crystal; symmetry; system; method; remark; result
cubic ruthenium monoaluminide (RuAl); Pm-3m; chromium-on-aluminum substitution (Cr_Al), rich limits set by the pure elements or spontaneous vacancies, ignoring other compounds; optB86b-vdW on r2SCAN geometries; not checked against measurements; "Cr impurity formation energy in the Ru-rich limit, referenced to bulk Cr -0.07 eV; Cr impurity formation energy in the Al-rich limit, referenced to bulk Cr 1.18 eV"
cubic ordered Ga0.75Al0.25P; P-43m; cobalt-on-aluminum substitution (Co_Al), an ordered alloy; DFT (r2SCAN); -; "net atomic charge of Co from Bader analysis, defect charge state +1 0.42 e; net atomic charge of Co from Bader analysis, defect charge state 0 0.52 e; net atomic charge of Co from Bader analysis, defect charge state -1 0.59 e; net atomic charge of Co from Bader analysis, defect charge state -2 0.41 e"
rearranged configuration of a-SiO2 with free surface OH after HF adsorption at 0.7 molecules/nm²; -; 1.45 nm² cell; r2SCAN+rVV10; "a rebuilt layer, which a real surface needn't reach; one patch of a glass that a learned potential made"; "mean net atomic charge (Bader) before modification, surface Si that gains 1 added F neighbours 3.35 e; average Bader charge on surface Si atoms with 1 added F, after surface modification 3.36 e; ⟨d(Si–O)⟩ of the intact back bonds before modification for surface Si bonded to 1 of the added F atoms 1.624 Å; mean Si–O back-bond length after modification, intact back bonds of surface Si bonded to 1 added F 1.616 Å"
single V atom adsorbed on monolayer 1T-HfS2; -; -; r2SCAN+rVV10; may depend on the cell and k-mesh; "d_TS(ad–S), shortest, lowest-barrier hop 2.34 Å; transition-state height above the clean surface's topmost atom, for the lowest-barrier hop 1.38 Å; q_Bader at the saddle point of the easiest hop 0.98 e; absolute Hirshfeld spin moment of the adatom at the saddle point of the easiest hop 3.31 Bohr magnetons"
reaction of adsorbed H2O with adsorbed O to form 2 adsorbed OH on aluminum-terminated Ni2Al3(10-11); -; -; rev-vdW-DF2; not checked against measurements; energy of reaction with all species adsorbed separately -0.76 eV
gas-phase addition of N2H4 to MoOCl3 to form Mo(NH2NH)(OH)Cl3; -; -; transition-state theory with Eckart tunneling on CCSD(T)//ωB97X-D3(BJ); "not checked against measurements; may be far slower at low pressure; the pair may be trapped as a complex; its basis overbinds saddles with such heavy atoms, so the barrier is probably too low"; "log10 of the bimolecular rate constant in cm³/(molecule·s) at 100 °C (high-pressure limit) -21.6; log10 of the bimolecular rate constant in cm³/(molecule·s) at 200 °C (high-pressure limit) -20.5; log10 of the bimolecular rate constant in cm³/(molecule·s) at 300 °C (high-pressure limit) -19.7; log10 of the bimolecular rate constant in cm³/(molecule·s) at 400 °C (high-pressure limit) -19.0"
amorphous indium gallium oxide with an atomic In:Ga ratio of 1:1; -; "O atom (bonded to 1 In and 3 Ga; 2.87 Å from the defect) at an O vacancy (charge 0; the missing O was bonded to 2 In and 2 Ga; nearest metals In at 2.0 Å, Ga at 2.0 Å, Ga at 2.4 Å, In at 2.9 Å and In at 3.4 Å)"; DFT (r2SCAN); "not checked against measurements; a learned potential made the glass; with the core hole its sign may differ"; "ΔE_B(O 1s, initial state) with respect to the pristine-film O average 0.77 eV; O 1s binding energy shift without final-state effects, relative to the same atom in the absence of the defect 0.13 eV"
the reaction Ru(acac)2(CO)2* → Ru(CH3C(O)CHC(CH2)O)(acac)(CO)2* + H* on Ru(0001) precovered with 3.8 NH per nm²; -; 1.59 nm² cell, acac: acetylacetonate; optB88-vdW//rev-vdW-DF2; the same calculation in rev-vdW-DF2 missed its lab check on clean surfaces' barriers; "activation barrier relative to the adsorbed reactant 0.23 eV; change in transition-state energy from the clean surface, with both energies relative to the gas 0.65 eV"
aqueous-phase [Sn(C2H3O2)(OH)(H2O)]; -; "distorted trigonal pyramidal, singlet, ligand bound by 1 carboxyl O; ligand, in any protonation state: acetate"; ωB97M-V/SMD//B3LYP-D4 with no outer waters; -; "Sn–O(carboxy) WBI 0.43; WBI of the Sn–O(hydroxide) bond 0.68; Sn–O(water) Wiberg bond order 0.34"
α-Al2O3; R-3c; F on O's site next to Hf on Al's site, charge -2; DFT (r2SCAN); -; "Bader effective charge of an individual Al atom at a distance of 1.9 Å from the defect center 2.00 e; Bader effective charge of an individual Al atom at a distance of 2.2 Å from the defect center 2.29 e; Bader effective charge of an individual O atom at a distance of 2.3 Å from the defect center -1.59 e; Bader effective charge of an individual Al atom at a distance of 2.5 Å from the defect center 2.02 e; Bader effective charge of an individual O atom at a distance of 2.5 Å from the defect center -1.62 e; Bader effective charge of an individual O atom at a distance of 2.6 Å from the defect center -1.62 e"
single Sb adatom at a close-packed step of Ag(100); -; -; transition-state theory on RPBE with r2SCAN+rVV10's prefactor; the same calculation in r2SCAN+rVV10 missed its lab check on barriers; "per-path rate constant for adatom hopping on the terrace at 25 °C 0.79 s⁻¹; per-path rate constant for adatom hopping on the terrace at 100 °C 250 s⁻¹; per-path rate constant for adatom hopping on the terrace at 250 °C 180000 s⁻¹; per-path rate constant for adatom hopping on the terrace at 400 °C 6.9e+06 s⁻¹"
clean Ni(111) single-crystal surface; -; ordered monolayer of the sulfonic acid C8H18O3S (R-SO3H → RSO3* + ½ H2, R = octyl), 4.81 molecules per nm², 1 per cell; optB88-vdW on rev-vdW-DF2 geometries; "not checked against measurements; noisy by about 0.05 eV"; φ (uncoated substrate) 5.38 eV
monoclinic gallia; -; hafnium-on-gallium substitution adjacent to a zinc-on-gallium substitution (Hf_Ga–Zn_Ga), charge +1, spin 1/2, on the Ga site with 4 O at a mean 1.84 Å and the Ga site with 6 O at a mean 2.00 Å, about C1 symmetry, nucleus: Ga with 4 O at 1.82 to 1.87 Å, 3.19 Å from the atom with the most spin; DD-PBE0 on HSE06 geometries; the sign means little, as η is near 1; nuclear quadrupole coupling constant (NQCC) of gallium-69 19.4 MHz
uncovered (111) face of iridium; -; "Cl atom (in Cl3W; bonded to W, and to Ir of the surface; one of 2 alike) of the adsorbed product of the step WCl4* → WCl3* + Cl* (earlier: WCl5 dissociates at its bond to Cl), coverage 0.98 per nm²"; RPBE ΔSCF on r2SCAN+rVV10 geometries; "not checked against measurements; the product may have lower forms"; Cl 2p3/2 BE shift (after adding the work function of the surface without adsorbates, reference: Cl attached to H in HCl vapor) -3.23 eV
4H-carborundum; -; scandium-on-silicon substitution adjacent to a scandium-on-silicon substitution (Sc_Si–Sc_Si), 4H polytype, charge -1, spin 1/2, on the quasi-cubic site of Si and the quasi-cubic site of Si, about C1 symmetry, nucleus: C with 2 Si at 1.81 to 1.82 Å and 2 Sc at 2.09 to 2.12 Å, with the most spin; r2SCAN on HSE06 geometries; in a test radical the isotropic part was over 25% off the all-electron value; "A_iso(¹³C) 77.1 MHz; dipolar part of the ¹³C hyperfine interaction, (A∥ − A_iso)/2 52.0 MHz"
C; Fd-3m; Mg on C's site next to a vacancy of C, charge -3, spin 1/2, about Ci symmetry; r2SCAN on HSE06 geometries; -; "combined contribution of all carbon atoms to the net spin magnetisation 0.97 electrons; combined contribution of all magnesium atoms to the net spin magnetisation 0.03 electrons"
(11-20) hexagonal AlTi2C surface; P63/mmc; MAX-phase structure, 12.2 Å slab, relaxed in the 1×1 cell, cut between atomic planes 1.53 Å apart, with Ti, Al and C outermost on both sides, for the outermost Ti atom; DFT (r2SCAN); "may depend on the slab's thickness; r2SCAN probably overstates the clean faces' magnetism"; "atomic displacement along the outward surface normal from the bulk-truncated position -0.03 Å; in-plane shift Δr_∥ from the bulk lattice site 0.10 Å; net Bader charge 1.24 e; nearest Ti–C separation 2.002 Å; local magnetic moment 0.38 Bohr magnetons"
isolated Ru atom on a WSe2 monolayer under 1.5% in-plane biaxial tensile strain; -; -; transition-state theory on PBEsol with r2SCAN+rVV10's prefactor; the same calculation in r2SCAN+rVV10 missed its lab check on barriers; "k_hop per path along the easiest direction (T = 25 °C) 4.7e-09 s⁻¹; k_hop per path along the easiest direction (T = 100 °C) 0.00010 s⁻¹; k_hop per path along the easiest direction (T = 250 °C) 8.7 s⁻¹; k_hop per path along the easiest direction (T = 400 °C) 4800 s⁻¹"
amorphous gallium zinc oxide with an atomic Ga:Zn ratio of 1:1; -; "H atom (neighbours Zn at 1.62 Å (which has 3 O), Zn at 1.69 Å (3 O); nearest O at 2.52 and 2.60 Å) at interstitial H (charge -1; as H on metal; nearest metals Zn at 1.6 Å, Zn at 1.7 Å, Ga at 3.2 Å, Ga at 3.2 Å and Ga at 3.5 Å)"; LAK on r2SCAN geometries; "such values missed their lab check, which had only other elements; a learned potential made the glass; usually not the lowest form at this charge; includes a lasting rearrangement of the glass"; "²H quadrupole coupling C_Q (eQV_zz/h) 0.089 MHz; EFG asymmetry parameter η 0.13"
gaseous Hf(allyl)(NMe2)3; -; name: (allyl)tris(dimethylamido)hafnium; ωB97X-D3(BJ); -; "charge on the Hf atom from Hirshfeld population analysis (HPA) 0.64 e; Hirshfeld charge of the allyl group -0.12 e; minimum q_Hirshfeld among the NMe₂ ligands -0.20 e; highest sum of Hirshfeld atomic charges within one dimethylamido ligand -0.14 e"
ordered Hf0.5Zr0.5O2; Pc; yttrium-on-zirconium substitution adjacent to hydrogen at an interstitial site (Y_Zr–H_i), polar orthorhombic phase, Hf and Zr in alternate (001) planes, charge +1, spin 1/2, about C1 symmetry, nucleus: Hf with 7 O at 2.05 to 2.22 Å, 2.15 Å from the atom with the most spin; hybrid DFT (HSE06); "a lower, rearranged state exists; the isotropic part lacks core polarization"; "principal component of A(¹⁷⁷Hf) with the smallest absolute value -20.7 MHz; hafnium-177 hyperfine interaction tensor eigenvalue with the middle absolute value -22.2 MHz; principal component of A(¹⁷⁷Hf) with the largest absolute value -23.5 MHz"
pristine (10-10) face of AlN; -; ordered monolayer of the phosphonic acid C11H26NO3P (R-PO(OH)2 → RPO3H* + H*, R = 11-aminoundecyl, H* on a surface anion), 2.59 molecules per nm², 2 per cell; rev-vdW-DF2; "not checked against measurements; protons moved, so the layer isn't quite the equation's product"; "grafting energy per molecule from the vapour onto the ungrafted surface (favourable when negative) -7.29 eV; SAM formation energy per area vs the unfunctionalized surface and gas-phase precursor (favorable when negative) -18.9 eV/nm²"
GaAl7N8; Cm; vanadium (V, which isn't a vacancy) on Al's site, an ordered alloy, on the 4b site with 4 N neighbours at a mean 1.89 Å; DFT (r2SCAN); -; "nearest-neighbor V-N distance (charge state -1) 2.05 Å; off-centre displacement of the V atom at charge -1 0.07 Å"
reaction ScI* + H* → Sc* + HI* on Sc/Si-terminated ScSi(010) (axes c < a < b); -; -; rev-vdW-DF2; "this method missed its lab check; a lower minimum lies just before the saddle; the saddle is mainly another motion than the bond's breaking"; transition-state energy relative to the separately adsorbed reactants 2.80 eV